Calculated properties

## Hf2GeO5 in Pnma, orthorhombic, nonmagnetic calculation
r2SCAN+rVV10 results
average volume per atom: 13 Å³/atom